Calculated properties

Within HISS, N on the O site in ferroelectric orthorhombic hafnium dioxide (O sublattice position coordinated by 4 Hf atoms, mean separation 2.18 Å, total spin magnetization 1 μB (charge state 0), 0 μB (charge state -1), metastable state of the 0 defect) (remark: such values missed their lab check) is found to have a photoluminescence linewidth at 0 K for recombination of a conduction-band electron with the defect in charge state 0 of 0.55 eV and a 0 K emission peak width (FWHM) for capture of a VBM hole by the -1 charge state of 0.52 eV.

Co substituting for Ni at the (101) twin boundary in MnP-type NiSi (0.99 solute atoms per nm²) was studied in r2SCAN (remark: a lower structure may exist; the solute's site lies off the boundary plane), where its smallest distance between an cobalt atom and any silicon atom equals 2.22 angstrom, its smallest distance between an cobalt atom and any nickel atom equals 2.61 angstrom, its Bader partial charge on the Co solute equals -0.70 e and its normal expansion relative to the clean grain boundary equals 0.00 angstrom.

the gas-phase protolysis Hf(N(CH3)2)4 + (CH3)2NNH2 → Hf(CH3N(CH3)NH)(N(CH3)2)3 + HN(CH3)2 was studied in PBE0-D3(BJ)//ωB97X-D3(BJ) (remark: the same calculation in ωB97M-V missed its lab check on activation energies), where its activation enthalpy ΔH‡ at 298 K for the singlet pathway from isolated reactants equals -24.3 kJ/mol.

Within HSE06 ΔSCF on r²SCAN geometries, an O atom (neighbours Ga at 1.82 Å (which has 3 O), Ga at 1.89 Å (5 O), In at 2.10 Å (6 O); 2.7 Å from the defect) at an O vacancy (charge 0; the missing O was bonded to 3 Ga; nearest metals Ga at 1.4 Å, Ga at 1.6 Å, Ga at 2.3 Å, In at 3.2 Å and In at 3.7 Å) in In-Ga-O in the amorphous phase (In:Ga at. ratio 1:2) (remark: not checked against measurements; a learned potential made the glass; includes a lasting rearrangement of the glass) is found to have an O 1s chemical shift in binding energy, referenced to the average of all O sites in the defect-free film of -0.92 eV.

Within r²SCAN+rVV10, Pca2₁ Hf0.5Zr0.5O2 with 3.12% Be on cation sites, compensated by vacancies on 1.56% of O sites ((111) film, +2% biaxial strain, Zr16Hf15BeO63 SQS cell, homogeneous polarization switching with polar and spacer layers interchanged) (remark: not checked against measurements) is found to have an E_reversed − E_initial (dopants fixed in place) of 0.0 meV per formula unit, a spontaneous polarisation along c, taken as half the switched charge of 41.8 μC cm⁻² and a projection of the spontaneous electric polarisation onto the film normal of 23.7 μC cm⁻².

the cleavage of the Si–O bond in the Hf silicate model cluster SiF3-OHf(OH)3 by aqueous HF (3 extra explicit H2O, [etchant] = 1 M, associative pathway) was studied in r²SCAN-D4/SMD//B3LYP-D4 (remark: this method missed its lab check; in ωB97M-V/SMD it lies below a neighboring minimum, so is no barrier from that side; includes the metal's uptake of water; the metal may hold too few waters; forms with a further bridge, which can be much lower, were left out), where its Gibbs free energy of the fourth transition state (H transfer) relative to the separated reactants at 25 °C equals -61.6 kJ/mol.

Within r²SCAN+rVV10//rev-vdW-DF2, the reaction Ru(dmpd)2* → Ru(CH3C(CH2)CHC(CH2)CH2)(dmpd)* + H* on Ru(10-15) precovered with 11.8 H per nm² (1.69 nm² cell, dmpd: 2,4-dimethylpentadienyl) (remark: the same calculation in rev-vdW-DF2 missed its lab check on clean surfaces' barriers; it binds differently on the clean surface) is found to have a transition-state destabilisation relative to the clean surface, both energies referenced to the gas (positive = less stable) of 2.50 eV.

A Be–B defect pair (Be(Si)–B(C)) in 4H-carborundum in P6_3mc, #186 (4H polytype, charge 0, spin 1/2, on the hexagonal site of Si and the quasi-cubic site of C, about Cs symmetry, nucleus: B with 3 Si at 1.93 to 1.96 Å, part of the defect and with the most spin) was studied in HSE06 (remark: this charge is never the stable one; probably depends on the cell's size), where its ¹¹B nuclear quadrupole coupling eQV_zz/h equals 5.25 MHz, its quadrupolar asymmetry parameter ηQ equals 0.31, its atomic spin population (Voronoi partitioning) equals 0.139 electrons, its net s-electron spin within the atom's projector augmented-wave sphere equals 0.004 electrons and its PAW-sphere p spin population of the atom equals 0.090 electrons.

An In atom (bonded to 5 O; 3.82 Å from the defect) at interstitial H (charge +1; as a hydroxyl; nearest metals Zn at 2.5 Å, In at 2.6 Å, In at 2.7 Å, In at 2.9 Å and In at 3.1 Å) in amorphous In-Zn oxide (In:Zn = 5:1) was studied in r2SCAN (remark: not checked against measurements; a learned potential made the glass; without the cell's charged background, about 0.2 eV higher per unit of positive charge; with the core hole its sign may differ), where its initial-state In 1s core-level binding energy shift relative to the In average in the defect-free film equals 0.01 eV and its initial-state contribution to the In 1s binding energy shift, referenced to the same atom with no defect present equals 0.06 eV.

An O atom (bonded to 2 In and 1 Ga; 3.81 Å from the defect) at an O vacancy holding one H (charge -1; as H on metal; the missing O was bonded to 1 In and 2 Ga; nearest metals Ga at 1.7 Å, In at 1.8 Å, Ga at 2.1 Å, Ga at 3.0 Å and Ga at 3.5 Å) in amorphous In-Ga-Zn oxide (In:Ga:Zn = 2:3:1) was studied in r2SCAN (remark: not checked against measurements; a learned potential made the glass; the structure isn't a minimum in HSE06; metals trap two of the electrons, and in HSE06 such forms are almost never as stable as charge +1; includes a lasting rearrangement of the glass; without the cell's charged background, about 0.2 eV higher per unit of positive charge; with the core hole its sign may differ), where its initial-state O 1s core-level binding energy shift relative to the O average in the defect-free film equals -0.15 eV and its initial-state contribution to the O 1s binding energy shift, referenced to the same atom with no defect present equals -0.13 eV.

Within ωB97M-V/SMD//B3LYP-D4 with 12 explicit outer waters plus a DLPNO-CCSD(T) correction found without them, [Hf(OH)6]²⁻(aq) + C3H6O3(aq) ⇌ [Hf(C3H4O3)(OH)4]²⁻(aq) + 2 H2O (ligand, in any protonation state: L-lactate) (remark: not checked against measurements, and ωB97M-V/SMD's mean absolute error on binding constants is 2.5 log units; a structure keeps a stray imaginary mode) is found to have a log10 equilibrium constant (25 °C) of 11.5.

Within PBEsol, the band of the antisymmetric Si-O stretch of O bonded to C and Si (one mode per cell) at the reacting site after the step N-H* + SiPh(OMe)3 → N-SiPh(OMe)2* + MeOH on (0001) surface of β-Si3N4 bearing 6.0 NH2 and 6.0 NH per square nanometer (A_cell = 1.5 nm²) (remark: the product may have lower forms) is found to have a mean internuclear distance r of the bonds taking part in the stretch of 1.659 angstrom.

rock-salt-structured CaO with Ca-site Sr substitution (1 in 16 f.u.) (stress-free, space group Im-3m, pseudocubic axes a ≤ b ≤ c, single domain at 0 K and fixed strain) was studied in PBEsol (remark: not checked against measurements), where its large-signal permittivity along c over ±1 MV/cm equals 16.5, its polarization change ΔP along c under an applied field of 1 MV/cm equals 1.37 μC cm⁻² and its volumetric capacitive energy density at 1 MV cm⁻¹ along c equals 0.69 J/cm³.

SiHN(CH3)2* dissociation into N(CH3)2* and SiH* on the Co/Si-terminated CoSi2(110) surface was studied in rev-vdW-DF2 (remark: not checked against measurements), where its reaction energy with each species adsorbed separately equals -0.65 eV.

Within HSE06 on r²SCAN geometries, an O atom (bonded to 3 In; to 4 In without the defect; 2.81 Å from the defect) at an O vacancy holding one H (charge -1; as H on metal; the missing O was bonded to 4 In; nearest metals In at 2.0 Å, In at 2.3 Å, In at 2.3 Å, In at 2.3 Å and In at 3.6 Å) in In-Ga-O in the amorphous phase (In:Ga at. ratio 3:1) (remark: such values missed their lab check; a learned potential made the glass; it may ionize in a larger cell; metals trap two of the electrons, and in HSE06 such forms are almost never as stable as charge +1) is found to have a ¹⁷O quadrupole coupling C_Q (eQV_zz/h) of 3.22 MHz.

Within ωB97X-D3(BJ), the gas-phase protolysis Rh(EtCp)(chd) + CH3OH → Rh(CH3O)(chd) + EtCpH (EtCpH: 1-ethylcyclopentadiene, chd: 1,3-cyclohexadiene) is found to have an entropy of activation at 298 K and 1 bar (singlet pathway, from separated reactants) of -162.8 J/(mol K) and a zero-point vibrational energy contribution to the enthalpy of activation from separated reactants along the singlet path of -8.5 kJ/mol.

A C atom (in CH3Cl2Si; bonded to 3 H and Si) of reacted SiMeCl3 (split into CH3Cl2Si (on O and Zr) and Cl (on Zr)) on bare, unpassivated (-111) surface of the monoclinic polymorph of ZrO2 (at a coverage of 0.75/nm²) was studied in r²SCAN ΔSCF on r²SCAN+rVV10 geometries (remark: its lab check passed, but had no case like this; other products may be lower), where its BE(C 1s) relative to E_vac of the surface prior to adsorption (single-line experimental calibration) equals 289.95 eV.

Within HSE06, Cu on the Ga site in luzonite Ga3AlAs4 (chemically ordered alloy) (remark: may be too deep; less sure for a partly filled d or f shell; this method missed its lab check) is found to have a (-1/0) defect level above the top of the valence band of 0.28 eV, a (-1/0) defect level below the bottom of the conduction band of 1.39 eV, a (-2/-1) defect level above the top of the valence band of 0.72 eV and a (-2/-1) defect level below the bottom of the conduction band of 0.95 eV.

A metal with a share of the trapped electrons at an O vacancy (charge 0) in amorphous In-Ga-Zn-O (In:Ga:Zn = 10:1:1) was studied in LAK ΔSCF on r²SCAN geometries (remark: not checked against measurements; a learned potential made the glass; some sites may ionize in a larger cell; some sites include a lasting rearrangement of the glass), where its In 3d XPS binding-energy shift from the element's average in the defect-free film (mean over the 11 sites 5-fold coordinated by O) equals -0.28 eV.

Within HSE06 on r²SCAN geometries, an O atom (bonded to 1 In and 2 Zn; 2.87 Å from the defect) at an O vacancy with one H 2.9 Å away (charge -1; as H on metal; the missing O was bonded to 1 In and 3 Zn; the metals nearest to the vacant site are Zn at 1.5 Å, Zn at 1.6 Å, Zn at 1.9 Å, In at 2.7 Å and In at 2.9 Å) in In-Zn-O in the amorphous phase (In:Zn at. ratio 1:2) (remark: such values missed their lab check; a learned potential made the glass; metals trap two of the electrons, and in HSE06 such forms are almost never as stable as charge +1) is found to have a ¹⁷O quadrupole coupling C_Q (eQV_zz/h) of 4.70 MHz.

Within r²SCAN-D4//ωB97X-D3(BJ), the gas-phase abstraction Rh(EtCp)(chd) + CH3 → Rh(cyclo[C(CH2CH2)CHCHCHCH])(chd) + CH4 (chd: 1,3-cyclohexadiene) (remark: the same calculation in ωB97M-V missed its lab check on activation energies) is found to have a ΔH‡ (298 K, doublet path, vs. separated reactants) of 40.2 kJ/mol.

La on the Ti site in Ru-Ti compound RuTi in Pm-3m, #221 was studied in r2SCAN (remark: not checked against measurements), where its defect formation energy of dissolved La, chemical potentials fixed by bulk La and bulk Ti equals 3.95 eV.

Within r2SCAN, a vacancy–In defect pair (V(Se)–In(Zn)) in zinc blende ZnSe (charge-state-specific ground-state geometry) (remark: not checked against measurements) is found to have a min eig(Pij), elastic dipole tensor, q = +1, EF − E_VBM = 0 (positive for expansion) of 0.6 eV, an elastic dipole tensor, middle principal component, q = +1, EF at VBM, positive if the defect expands the lattice of 3.3 eV and a maximum eigenvalue of the elastic dipole tensor Pij for q = +1 and EF = E_VBM (positive = expansive) of 3.3 eV.

The etch step (*O)3Si(NH2) + HF(g) + H2O(g) → (*O)3SiF + H2O(g) + NH3(g) (HF replacing NH2, with H2O as the proton's relay) on (101) face of α-cristobalite SiO2 carrying 4.9 NH2 per nm² (1.63 nm² slab model) was studied in RPBE//r²SCAN+rVV10 (remark: r2SCAN+rVV10 missed its lab check on barriers; the surface is metastable, as it has a lower form), where its E(TS) − E(adsorbed reactants) equals 0.88 eV, its E(TS) − E(separated reactants) equals 0.14 eV, its reverse activation barrier with respect to the adsorbed final state equals 1.14 eV and its overall energy barrier (largest increase from any state to a subsequent one, including desorption) equals 0.88 eV.